According to r²SCAN, Ge4N8SiSn in Pm (+3.6% shear strain between [100] and [010]) has a me* of 0.27 m_e.
At the WC level, RbMgAgTe2 in I-4m2 shows a me* of 0.16 m_e.
According to r2SCAN+D3(BJ), Mg2CdI6 in C2/m (at 8 GPa) has a me* of 0.46 m_e.
According to LDA, C7H6ClNO2 in P-1 (at 6 GPa) (remark: doubtful) has a me* of 1.52 m_e.
At the r²SCAN level, TiSn3S8 in R-3m shows a me* of 0.59 m_e.
According to HSE, wurtsalt N2ZnZr (remark: doubtful) has a me* of 0.79 m_e.
According to r2SCAN+D3(BJ), C4H5N3O2 in P1 (at 8 GPa) (remark: doubtful) has a me* of 1.96 m_e.
At the TASK level, BaBi2O4 in Fd-3m (on the lattice of BaLu2O4) shows a me* of 0.48 m_e.
According to optB88-vdW, C8H12O4 in P-1 (remark: doubtful) has a me* of 4.66 m_e.
At the GLLB-SC level, CdPb5SeTe5 in P3m1 (-0.8% biaxial strain in the (0001) plane) shows a me* of 0.22 m_e.
At the GGA-PBEsol level, ordered Zr0.5Ti0.5O2 in Pmmm (-2.4% uniaxial strain along [010]) (remark: doubtful) shows a me* of 0.92 m_e.
According to r2SCAN+D3(BJ), C20H28Se4 in P-1 has a me* of 1.32 m_e.
At the HSE level, AgAlInLiS4 in I-4 shows a me* of 0.29 m_e.
At the TASK level, ordered In0.125Al0.875As in Pmm2 (remark: doubtful) shows a me* of 0.33 m_e.
At the HSE06+D3 level, ScHI2 in R3m (+3% shear strain between [1-100] and [0001]) (remark: doubtful) shows a me* of 0.99 m_e.
According to rVV10, C5H5ClIAs in P2_1/m (at 2 GPa) (remark: doubtful) has a me* of 1.44 m_e.
At the HSE06+D3(BJ) level, Br8C10N2 in P2_1/c (remark: doubtful) shows a me* of 2.62 m_e.
According to r²SCAN, a sheet of InGa2TeSe2 (+3% uniaxial strain in its plane, at right angles to a shortest lattice vector, other dimensions held) has a me* of 0.17 m_e.
According to HISS, In4GaSb5 in I-4 has a me* of 0.04 m_e.
According to AM05, AlO6Y3 in R3 (at 9 GPa) has a me* of 0.67 m_e.
At the BLYP level, MgCu2SiSe4 in Pmn21 shows a me* of 0.14 m_e.
According to TASK, LiNaO2Zn in P3m1 (-3.6% uniaxial strain along [0001]) has a me* of 0.38 m_e.
According to GGA-PBEsol, BiHfLaO6 in P312 has a me* of 0.56 m_e.
According to SCAN, ordered MgSe0.125Te0.875 in Pmm2 (+4.5% uniaxial strain along [010]) has a me* of 0.22 m_e.
At the GGA-PBEsol level, Al7P4Sb3 in R3 (-1% biaxial strain in the (11-20) plane) (remark: doubtful) shows a me* of 0.31 m_e.
According to r²SCAN, CLiN in Pnma (+3.6% shear strain between [001] and [010]) has a me* of 1.08 m_e.
According to revTPSS, Ba2ScBiSn2O9 in Cmmm has a me* of 0.56 m_e.
According to SCAN, C12H12S4 in P2_1/c (at 2 GPa) (remark: doubtful) has a me* of 8.83 m_e.
According to GGA-PBEsol, Hf7O16Pb2 in R-3 (+5.4% shear strain between [1-100] and [0001]) has a me* of 0.76 m_e.
At the rVV10 level, C4H10N2O4 in Pccn (+2% biaxial strain in the (010) plane, other dimensions held) shows a me* of 3.11 m_e.
According to r²SCAN, O4Pb3 in Pbam has a me* of 0.55 m_e.
According to vdW-DF, HfKO6TiY in F-43m (at 8 GPa) has a me* of 0.51 m_e.